Formula  Symmetry  System  Theory  Result
trigonal Hf2ZrC2N(11-20) slab  P-3m1  9.8 Å film  r2SCAN meta-GGA  density of electronic states g(E) within roughly 0.2 eV on either side of the Fermi level 0.280 states/eV per atom
Ti2WRh  -  (110)-oriented film, about 9 Å thick, with Cr for the outermost Ti  DFT (PBEsol)  density of electronic states g(E) within roughly 0.2 eV on either side of the Fermi level 0.993 states/eV per atom; spin polarization ratio near the Fermi energy 5.73 %; largest on-site spin moment 1.420 μ_B
rock-salt scandium monoselenide(110) slab  -  21.0 Å film  BEEF-vdW  density of electronic states g(E) within roughly 0.2 eV on either side of the Fermi level 0.700 states/eV per atom
monoclinic Ru6Pt  C2/m  -  vdW-DF3-opt2  density of electronic states g(E) within roughly 0.2 eV on either side of the Fermi level 1.005 states/eV per atom
orthorhombic SrMg5In2(010) slab  Immm  13.0 Å film  r2SCAN+D3(BJ)  density of electronic states g(E) within roughly 0.2 eV on either side of the Fermi level 0.456 states/eV per atom
monoclinic Nb2W8Mo(100) slab  C2/m  15.6 Å film  HSE06 hybrid DFT  density of electronic states g(E) within roughly 0.2 eV on either side of the Fermi level 0.457 states/eV per atom
rhombohedral NiCu(10-11) slab  R-3m  8.5 Å film  EV93  density of electronic states g(E) within roughly 0.2 eV on either side of the Fermi level 1.101 states/eV per atom; spin polarization ratio near the Fermi energy -67.40 %; largest on-site spin moment 0.617 μ_B
tetragonal Ta2Pt(101) slab  I4/mmm  13.7 Å film  vdW-DF-C09  density of electronic states g(E) within roughly 0.2 eV on either side of the Fermi level 0.811 states/eV per atom
monoclinic Ti3C2O(010) slab  C2/m  13.6 Å film  DFT (PBEsol)  density of electronic states g(E) within roughly 0.2 eV on either side of the Fermi level 0.414 states/eV per atom
tetragonal CaCo2BP  I4mm  -  DFT-LDA  density of electronic states g(E) within roughly 0.2 eV on either side of the Fermi level 0.396 states/eV per atom
hexagonal Pt2Zn4AlSi  P-6m2  -  BLYP  density of electronic states g(E) within roughly 0.2 eV on either side of the Fermi level 0.156 states/eV per atom
hexagonal Mg3Hf3Zr(0001) slab  P63/m  9.9 Å film  HSE06 hybrid DFT  density of electronic states g(E) within roughly 0.2 eV on either side of the Fermi level 0.745 states/eV per atom
ZrTiAs  I4/mmm  (100) surface, 5.6 Å film  HSE06 hybrid DFT  density of electronic states g(E) within roughly 0.2 eV on either side of the Fermi level 0.752 states/eV per atom
cubic TiFeIrGa  F-43m  -  DFT-LDA  density of electronic states g(E) within roughly 0.2 eV on either side of the Fermi level 0.188 states/eV per atom; average electron speed at the Fermi level 2.176 10⁵ m/s
rhombohedral K4PdAs2  R-3m  -  DFT (PBEsol)  density of electronic states g(E) within roughly 0.2 eV on either side of the Fermi level 0.796 states/eV per atom
trigonal Pt2Ga2Al(10-10) slab  P-3m1  11.0 Å film  HSE06 hybrid DFT  density of electronic states g(E) within roughly 0.2 eV on either side of the Fermi level 0.269 states/eV per atom